First-principles data

[HISS] near-interface N_O plus F in an a-SiO₂/a-InGaZnO₄ stack, 6.5 Å into the amorphous InGaZnO4 from interface 1 (remark: one site in one model; a metastable level in HSE06; its depth differs with its charge; the same calculation in HSE06 missed its lab check): -1/-2 trap level above the valence band edge of amorphous InGaZnO₄ = 2.25 eV